Task: estimate the SevenNet-0 (machine-learned potential) result for GaAlScInO6 [R3].
Answer: V/N 11 Å^3/atom